{"compound": "Ba2Sr2P2O", "space_group": "I4/mmm, no. 139", "system": "(001) plane strained biaxially by +1%", "method": "SevenNet-0+D3(BJ) (machine-learned potential)", "remark": "without LO-TO splitting", "maximum zone-center phonon frequency (no LO-TO splitting) [1/cm]": 282}